Task: estimate the DFT-r2SCAN result for M'-yttrium tantalate (-0.5% isotropic strain within the (010) plane).
Answer: E(ε) − E(0) 0.698 meV/atom and average in-plane stress (tensile positive) -1.838 GPa

Q: What does DFT-HSE06 give for Mg2ScPd2 [C2/m] (+1.6% uniaxial strain along [001], other dimensions held)?
A: The E(ε) − E(0) is 1.842 meV/atom and the σ (uniaxial, tension positive) is 1.722 GPa.

Task: estimate the DFT-PBEsol result for ZnSiN2 [I-42d] (+2.4% biaxial strain in the (001) plane, other dimensions held).
Answer: E(ε) − E(0) 15.80 meV/atom and average in-plane stress (tensile positive) 9.966 GPa

Task: estimate the DFT-r2SCAN result for SbNbO4 [Cmc21] (-0.8% biaxial strain in the (001) plane).
Answer: E(ε) − E(0) 1.285 meV/atom and average in-plane stress (tensile positive) -1.847 GPa

Task: estimate the DFT-r2SCAN result for CoSb2-type iridium pernitride (uniaxial strain ε = -1.2% along [010]).
Answer: E(ε) − E(0) 3.533 meV/atom and σ (uniaxial, tension positive) -10.46 GPa

Task: estimate the EAM (force field) result for the Pd-Ni-Al compound PdNi2Al [P4/mmm] (uniaxial strain ε = -1.5% along [001]).
Answer: E(ε) − E(0) 0.396 meV/atom and σ (uniaxial, tension positive) -0.604 GPa

Q: What does MACE-MPA-0 (machine-learned potential) give for B8 magnesium telluride (+3% isotropic strain within the (11-20) plane)?
A: The E(ε) − E(0) is 12.66 meV/atom and the average in-plane stress (tensile positive) is 2.401 GPa.

Task: estimate the r2SCAN+D4 result for InGaNAs [R3m] (-1% isotropic strain within the (0001) plane).
Answer: E(ε) − E(0) 2.138 meV/atom and average in-plane stress (tensile positive) -1.861 GPa

Q: What does rigid-ion Morse (force field) give for MgO [Fm-3m] (+2% uniaxial strain along [001])?
A: The E(ε) − E(0) is 2.607 meV/atom and the σ (uniaxial, tension positive) is 4.234 GPa.

Q: What does PET-OMat-S (machine-learned potential) give for Ta3Mn3Ir3Al2Tl [Imm2] ((001) biaxial strain, ε_∥ = -2.25%, ε_⊥ = 0)?
A: The E(ε) − E(0) is 25.03 meV/atom and the average in-plane stress (tensile positive) is -12.67 GPa.

Task: estimate the DFT-r2SCAN result for Zn5S3SeTe [R3m] (-1.5% biaxial strain in the (10-10) plane).
Answer: E(ε) − E(0) 3.893 meV/atom and average in-plane stress (tensile positive) -1.926 GPa

Task: estimate the DFT-PBEsol result for magnesium zinc oxide (MgZnO2) [P4/mmm] (uniaxial strain ε = -0.5% along [110]).
Answer: E(ε) − E(0) 0.196 meV/atom and σ (uniaxial, tension positive) -1.015 GPa